Computed values

Within HISS, an O vacancy with added 2 H near the interface of amorphous SiO2 on amorphous InGaZnO4 (0.7 Å into the amorphous InGaZnO4 from interface 2) (remark: one site in one model; a lower structure may be missing; the passivant doesn't stay bonded at the defect; includes a wider rearrangement of the stack; an unsure charge correction; its depth differs with its charge; not checked against measurements) is found to have a total binding energy with respect to 2 isolated H atoms (positive = stable), Fermi level at the a-InGaZnO4 valence band edge of 11.82 eV and a passivation energy gain relative to 2 free H atoms (positive = bound), for a midgap Fermi level in a-InGaZnO4 of 8.27 eV.